crystal	symmetry	functional	volume per atom [Å3/atom]
NaGaTeS	Ima2	r2SCAN+rVV10	24.8